When a freestanding sheet of cobalt ditelluride (two layers, turned 180°, Te over Te) is calculated with MS2, the electron work function is 5.20 eV.

When TiMoSiGe in P-6m2 (2 + 2 superlattice) is calculated with PET-OMAD-S (machine-learned potential), the bulk elastic modulus is 147 GPa.

We ran PBE+D3(BJ) on Ta$_{2}$W$_{2}$Se$_{7}$S in Cm (1 + 1 superlattice) (remark: doubtful) and found that its average DOS within approximately ±0.4 eV of the Fermi level is 0.362 states/eV per atom.

We ran PBEsol on ZrTaCN in R3m and found that its E$_{form}$ is -1.24 eV/atom.